Simulation summary

Nb2CN (No. 166), (10-10)-oriented surface, 4.5-Å-thick slab by DFT (r2SCAN) → WF 4.17 eV
hafnium platinum sulfide HfPtS4 (No. 12), nanosheet, 2 monolayers by r2SCAN+D3(BJ) → cleavage energy 0.30 J/m^2
WMoSi4 (I41/amd), (001) surface, 3.9 Å film by DFT-PBE (remark: doubtful: it includes the strain energy of another functional's geometry) → γ_surf 2.38 J/m^2
Zr4PtZn intermetallic (No. 12), (100)-oriented surface, 16.1-Å-thick slab by DFT (LDA) (remark: doubtful: the cell's symmetry or starting geometry may have kept it from a lower structure) → mean nearest-neighbor separation 2.811 angstrom, slab thickness between the outermost nuclei 14.02 angstrom, minimum distance between any two atoms 2.734 angstrom
titanium tin selenide TiSnSe4 (No. 12), nanosheet, 2 monolayers by rev-vdW-DF2 (remark: doubtful) → cleavage energy 0.34 J/m^2
PbSiGe2 (No. 160), (11-20)-oriented surface, 4.2-Å-thick slab by DFT-PBEsol → conduction band minimum below the vacuum level 4.42 eV
barium chromium arsenide BaCr2As2 (No. 139), (101)-oriented surface, 3.8-Å-thick slab by DFT-PBEsol (remark: not the ground state) → net magnetic moment μ 1.60 μB per atom
NbW (Cmmm), (010) surface, 9.0 Å film by DFT (r2SCAN) → density of electronic states g(E) within roughly 0.2 eV on either side of the Fermi level 0.793 states/eV per atom
Hg2STe (R3m), (11-20) surface, 6.6 Å film by PET-MAD-S 1.6 (machine-learned potential) → γ_surf 0.18 J/m^2
Zn2PI (No. 160) by PBE+D3(BJ) → effective mass of electrons 0.16 mₑ
BiCaS2F (No. 129) by PBE+D3(BJ) → cell length a 3.925 angstrom, unit-cell parameter c 13.74 angstrom, mass density 5.211 g/cc, mean nearest-neighbor separation 2.510 angstrom, average interlayer distance d 13.74 angstrom
NbRh intermetallic (No. 123) by DFT-PBEsol → density of electronic states g(E) within roughly 0.2 eV on either side of the Fermi level 0.810 states/eV per atom, avg. Fermi velocity vF 6.131 10⁵ m/s
AlBN2, sheet by PET-OMat-S (machine-learned potential) → maximum zone-centre vibrational frequency of the computational cell 1257 cm⁻¹
WTaS2Se2 (No. 156), neutral Ta-on-W antisite, 24-site supercell by DFT-PBE → density of electronic states g(E) within roughly 0.4 eV on either side of the Fermi level 0.468 states/eV per atom
CdHg2Zn2Te5 (Cm) by Stillinger-Weber (force field) → lowest zone-center optical phonon frequency (negative if imaginary) 42.53 cm⁻¹
Ge5Si2C (No. 156) by GFN1-xTB (tight binding) → density of electronic states g(E) within roughly 0.4 eV on either side of the Fermi level 0.128 states/eV per atom